DFT results

Co2La4SiGe3 (space group Cm)
functional: r²SCAN
calculated density: 6.646 g/cm3
nearest-neighbor distance averaged over all atoms: 2.652 Å
unit-cell edge length a: 11.20 Å
b-axis length: 4.177 Å
c: 11.03 Å
angle β between the conventional lattice vectors a and c: 117.1 °

AgSc5Se4S4 (space group Imm2)
functional: HSE
calculated density: 3.903 g/cm3
nearest-neighbor distance averaged over all atoms: 2.536 Å
unit-cell edge length a: 7.738 Å
b-axis length: 7.829 Å
c: 10.91 Å
average nearest-neighbor distance around S (CN = 4): 2.576 Å